First-principles data

* Fe2Ni in P-3m1, (10-10) surface, 3.5 Å film: PBEsol mean density of states in a window of roughly ±0.2 eV centred on E_F 1.238 states/eV per atom, near-E_F spin polarization -72.36 %, largest atomic spin magnetic moment 2.871 μB
* (001) monoclinic VNbSe4 surface in P21/c, No. 14, 11.5 Å thick film: r2SCAN mean density of states in a window of roughly ±0.2 eV centred on E_F 0.418 states/eV per atom, near-E_F spin polarization 26.31 %, largest atomic spin magnetic moment 1.532 μB
* MgCuAl2, (001) film, about 11 Å thick: r2SCAN+D4 (remark: doubtful) mean density of states in a window of roughly ±0.2 eV centred on E_F 0.424 states/eV per atom
* (001) CrB-type calcium monosilicide surface in Cmcm, No. 63, 7.8 Å thick film: PBEsol mean density of states in a window of roughly ±0.2 eV centred on E_F 0.486 states/eV per atom